Within PBE0-D3(BJ)//ωB97X-D3(BJ), the gas-phase dissociative electron attachment e⁻ + SnEt2Cl → SnEt2 + Cl⁻ (remark: not checked against measurements) is found to have a thermodynamic threshold (T = 0 K) of -0.36 eV.
Within B2GP-PLYP-D3(BJ)//ωB97X-D3(BJ), the gas-phase ion-pair formation e⁻ + nPrOH → CH2CH2OH⁺ (rearranged) + CH3⁻ + e⁻ (parent molecule: 1-propanol) (remark: not checked against measurements) is found to have a thermodynamic threshold (T = 0 K) of 10.11 eV.
the process C2F6(g) + e⁻ → C2F5(g) + F⁺(g) + 2e⁻ (parent molecule: hexafluoroethane) was studied in PBE0-D3(BJ)//ωB97X-D3(BJ), where its thermodynamic threshold (T = 0 K) equals 22.61 eV.
Within ωB97M-V//ωB97X-D3(BJ), the gas-phase dissociative electron attachment e⁻ + CF3CHFCHF2 → CHF2CHF⁻ (as loosely held pieces) + CF3 (parent molecule: 1,1,1,2,3,3-hexafluoropropane) (remark: not checked against measurements) is found to have a thermodynamic threshold (T = 0 K) of 2.21 eV.
the gas-phase dissociative ionization e⁻ + BMe2I → BMe2⁺ + I + 2 e⁻ was studied in CCSD(T)//ωB97X-D3(BJ) (remark: not checked against measurements), where its thermodynamic threshold (T = 0 K) equals 9.72 eV.
Within B2GP-PLYP-D3(BJ)//ωB97X-D3(BJ), the gas-phase ion-pair formation e⁻ + TaO(OMe)3 → Ta(OMe)3⁺ + O⁻ + e⁻ (remark: not checked against measurements) is found to have a thermodynamic threshold (T = 0 K) of 12.26 eV.
Within r2SCAN-D4//ωB97X-D3(BJ), the gas-phase ion-pair formation e⁻ + CHCl=CHCl → CHClCCl⁺ + H⁻ + e⁻ (parent molecule: (Z)-1,2-dichloroethylene) (remark: not checked against measurements) is found to have a thermodynamic threshold (T = 0 K) of 12.47 eV.
Within ωB97M-V//ωB97X-D3(BJ), the gas-phase dissociative ionization e⁻ + Ru(EtCp)(CO) → Ru(EtCp)⁺ + CO + 2 e⁻ (remark: not checked against measurements) is found to have a thermodynamic threshold (T = 0 K) of 7.74 eV.
the gas-phase ion-pair formation e⁻ + YCl2(OiPr) → YCl(OiPr)⁺ + Cl⁻ + e⁻ was studied in PBE0-D3(BJ)//ωB97X-D3(BJ) (remark: not checked against measurements), where its thermodynamic threshold (T = 0 K) equals 7.56 eV.
the polar dissociation of an isolated SnO2 molecule to SnO⁺ and O⁻ by electron impact was studied in CCSD(T)//ωB97X-D3(BJ) (remark: not checked against measurements), where its thermodynamic threshold (T = 0 K) equals 10.83 eV.
Within r2SCAN-D4//ωB97X-D3(BJ), the process WF5(NCO)(g) + e⁻ → WF4(NCO)(g) + F⁺(g) + 2e⁻ (remark: not checked against measurements) is found to have a thermodynamic threshold (T = 0 K) of 22.74 eV.
the process BrF5(g) + e⁻ → BrF4(g) + F⁺(g) + 2e⁻ was studied in r2SCAN-D4//ωB97X-D3(BJ) (remark: not checked against measurements), where its thermodynamic threshold (T = 0 K) equals 19.89 eV.
Within ωB97M-V//ωB97X-D3(BJ), the gas-phase dissociative electron attachment e⁻ + MoH3 → MoH2⁻ + H (remark: not checked against measurements) is found to have a thermodynamic threshold (T = 0 K) of 1.44 eV.
Within B2GP-PLYP-D3(BJ)//ωB97X-D3(BJ), the H⁻ + C2F2⁺ ion-pair channel of gas-phase CHF=CF under electron impact (parent molecule: 1,2-difluorovinyl radical) (remark: not checked against measurements) is found to have a thermodynamic threshold (T = 0 K) of 13.13 eV.
the gas-phase dissociative electron attachment e⁻ + AlBr3(NCMe) → AlBr3⁻ + MeCN (NCMe: acetonitrile) was studied in ωB97M-V//ωB97X-D3(BJ) (remark: not checked against measurements), where its thermodynamic threshold (T = 0 K) equals -0.26 eV.
Within r2SCAN-D4//ωB97X-D3(BJ), the gas-phase dissociative ionization e⁻ + Ti(MeCp)F3 → TiF3⁺ + MeCp + 2 e⁻ (remark: not checked against measurements) is found to have a thermodynamic threshold (T = 0 K) of 12.31 eV.